Simulation summary

formula, case, theory, remark, "core-level C 1s binding-energy shift (relative to C bonded to H, 2 C and Pt in gaseous Pt(MeCp)Me3, 1.41, 1.43 and 2.33 Å from its heavy neighbours, after adding the adsorbate-free surface's work function) [eV]"
bare Ru(0001), "C atom (bonded to H, 2 C and Pt) of intact adsorbed Pt(MeCp)Me3, coverage 0.99 per nm²", RPBE ΔSCF on r²SCAN+rVV10 geometries, "not checked against measurements; partly dissociated, with a bond stretched by over 18%; at best metastable, as a reacted form is lower", -1.45